First-principles data

Q: What does ωB97X-D3(BJ) give for gaseous SnCl2(NH2) (name: amidodichlorotin)?
A: The energy of zero-point vibrations is 0.745 eV, the harmonic frequency of the softest vibrational mode is 98 cm-1 and the highest ν_harm is 3639 cm-1.